Computed values

According to Tersoff (force field), hexagonal-diamond Ge ((10$\bar{1}$0)-plane biaxial strain: -2.4%) has a lowest q = 0 optical phonon frequency ν$_{opt}$ (minus sign if imaginary) of 107.3 1/cm.
At the MACE-MPA-0 (machine-learned potential) level, ordered Sn$_{0.5}$Si$_{0.5}$O$_{2}$ (R$\bar{3}$m) shows a ΔH$_{f}$ of -2.14 eV atom⁻¹.
According to PBE, Ru$_{2}$Ir$_{2}$Cu$_{3}$Al$_{7}$ (P4mm) ((100)-plane biaxial strain: -1.2%) (remark: doubtful) has an E$_{strain}$ of 3.325 meV atom⁻¹.
According to LDA, delta-TiN ((001)-plane biaxial strain: -0.75%) (remark: without LO-TO splitting) has a highest Γ-point phonon frequency of 579 1/cm.